crystal, space group, functional, electron effective mass m* [m₀]
Ce2H2BrCl3, "P3m1, No. 156", r2SCAN+rVV10, 30.00
BaSn2P2, P42mc, r2SCAN+rVV10, 0.42
K3TlBe2F8 (potassium thallium beryllium fluoride), "P-3m1, No. 164", r2SCAN meta-GGA, 1.40
Ag5Al2F12, C2/m, r2SCAN meta-GGA, 9.20
C15H13ClO5, P-1, r2SCAN+rVV10, 10.00
Y2NiPdO6 (yttrium nickel palladium oxide), "C2/m, No. 12", r2SCAN+U, 4.30
KPdF3, Pm-3m, r2SCAN meta-GGA, 1.60
calcite-type SrCO3, R-3c, r2SCAN meta-GGA, 0.72